Compound	Symmetry	Case	Method	Remark	Result
Pb<sub>4</sub>KS<sub>5</sub> (110)	#87	-	r2SCAN+rVV10	-	work function 4.16 eV
MoKCs<sub>2</sub>F<sub>6</sub> (111)	#225	-	r2SCAN+U	may be polar	surface energy 0.58 J/m2
ZnIn2O4	P4122	-	r2SCAN	-	formation energy -1.73 eV/atom
CdNa<sub>4</sub>O<sub>3</sub>	#9	-	r2SCAN	-	density 3.31 g/cm³; energy above competing phases 32 meV/atom; cohesive energy 3.07 eV/atom
IrLa<sub>6</sub>O<sub>12</sub>	#148	temperature: 300, mass of: La, mass: 45.0	Boltzmann equation in r2SCAN, with La's mass set to 45	without scattering by spins	mean lattice thermal conductivity at 300 K by the Boltzmann equation in r2SCAN, with one element's mass changed 4.29 W/(m K); lattice thermal conductivity in its best direction at 300 K by the Boltzmann equation in r2SCAN, with one element's mass changed 4.84 W/(m K); lattice thermal conductivity in its worst direction at 300 K by the Boltzmann equation in r2SCAN, with one element's mass changed 4.02 W/(m K); ratio of the best direction's lattice thermal conductivity to the worst's at 300 K by the Boltzmann equation in r2SCAN, with one element's mass changed 1.21; mean lattice thermal conductivity with one isotope of each element at 300 K by the Boltzmann equation in r2SCAN, with one element's mass changed 4.30 W/(m K); lattice thermal conductivity along a at 300 K by the Boltzmann equation in r2SCAN, with one element's mass changed 4.02 W/(m K)
AgRb<sub>5</sub>I<sub>4</sub>	#139	-	r2SCAN+rVV10	-	volume 48.2 Å³/atom
Pd<sub>4</sub>Sc<sub>5</sub>Si<sub>6</sub>	#71	-	r2SCAN	-	plasma energy in r2SCAN 2.23 eV; resistivity at 300 K of a square wire 8 nm wide in r2SCAN 49.5 μΩ cm; phonon-limited resistivity at 77 K by Ziman's formula in r2SCAN 6.06 μΩ cm; Drude lifetime of the electrons at 300 K 18.58 fs; rise of the phonon-limited resistivity with temperature at 300 K in r2SCAN 0.389 % per K; ratio of the highest to the lowest resistivity by direction in r2SCAN 3.25
BiAc	#225	temperature: 300, mass of: Bi, mass: 74.9	Boltzmann equation in PET-MAD, on a structure that the potential relaxed and DFT didn't, with Bi's mass set to 74.9	without scattering by electrons; metallic, and in good metals electrons carry most of the heat; the lattice part leaves out scattering by electrons, so may be too high	lattice thermal conductivity along c at 300 K by the Boltzmann equation in a learned potential, with one element's mass changed 5.13 W/(m K)
HgRu<sub>2</sub>Y<sub>3</sub>	#123	-	r2SCAN+rVV10	-	bulk modulus 98 GPa
InPd<sub>2</sub>As (011)	#14	-	r2SCAN	-	surface energy 0.95 J/m2
Hg<sub>12</sub>Na	#204	-	r2SCAN, with independent particles	-	film's extinction coefficient k at 248 nm 1.94; film's refractive index n at 248 nm 0.62
Ni2TiO4	Fd-3m	temperature: 300	r2SCAN+U	without scattering by spins	lattice thermal conductivity in its best direction at 300 K by the Boltzmann equation in r2SCAN+U 24.31 W/(m K); mean lattice thermal conductivity with one isotope of each element at 300 K by the Boltzmann equation in r2SCAN+U 24.74 W/(m K); lattice thermal conductivity along a at 300 K by the Boltzmann equation in r2SCAN+U 24.31 W/(m K); lattice thermal conductivity along b at 300 K by the Boltzmann equation in r2SCAN+U 24.31 W/(m K); lattice thermal conductivity along c at 300 K by the Boltzmann equation in r2SCAN+U 24.31 W/(m K)
Sn<sub>5</sub>Co<sub>2</sub>La<sub>4</sub> (20-1)	#12	-	r2SCAN	-	work function 2.65 eV
ilmenite NaSbO3	R-3	-	Meep, on r2SCAN with the gap of HSE06	-	efficiency of a flat lens's zone at 365 nm 36.4 %
half-Heusler NiScSb	#216	temperature: 600, bands: hse06, doping: 19	r2SCAN's bands fitted to HSE06's (with spin-orbit coupling)	-	band gap of the bands used, in HSE06 with spin-orbit coupling, negative for an overlap 0.35 eV
Mg<sub>2</sub>C<sub>3</sub>	#58	-	r2SCAN	-	lattice thermal conductivity in its best direction at 300 K by the Boltzmann equation in r2SCAN 33.24 W/(m K)